Simulation summary

Ti5Al11 (P4mm, tetragonal), +3.6% uniaxial strain along [110] by r2SCAN meta-GGA -> density of states within about 0.4 eV of the Fermi level 0.449 states/eV per atom, energy relative to the unstrained cell 12.43 meV/atom, uniaxial stress, positive in tension 6.911 GPa
Mn5Co (P-62m, hexagonal), +3% shear strain between [0001] and [11-20] by WC -> density of states within about 0.2 eV of the Fermi level 1.250 states/eV per atom
Mn2Pt3Al (P4mm), on the lattice of Mn2Au3Al by PBEsol+DMFT -> largest lasting moment of a d shell in the paramagnet 3.978 μB, largest instantaneous moment of a d shell 4.076 μB
SrLaPt2P2 (P-3m1, trigonal), +1% biaxial strain in the (0001) plane by rev-vdW-DF2 -> calculated band gap 0.0 eV
K4Na2SbBi (P-6m2, hexagonal), -2.4% uniaxial strain along [1-100] by GW (G0W0 from HSE06) -> calculated band gap 0.9 eV
Cd2MgSSe2 (P-3m1, trigonal) by DFT (PBEsol) -> mean electron mass 0.22 m_e
Ba2YZrO6 (C2/m, monoclinic), +2.25% biaxial strain in the (010) plane by MACE-MPA-0 (machine-learned potential) -> energy relative to the unstrained cell 9.173 meV/atom, mean in-plane stress, positive in tension 3.867 GPa
ordered In0.6Ga0.4P0.6Sb0.4 (Imm2, orthorhombic) by SevenNet-0 (machine-learned potential) -> energy of formation -0.2 eV/atom